## triclinic CrO2·H2O in P1
DFT-HSE06 results
calculated band gap: 2.34 eV